| formula | method | remark | migration barrier of the Ru self-interstitial (along [4-510]) [eV] |
|---|---|---|---|
| Ru self-diffusion along the Σ7 (21-30)[0001] symmetric tilt grain boundary in hcp Ru | PBEsol | the same calculation in r2SCAN missed its lab check; may depend on the cell's width | 3.04 |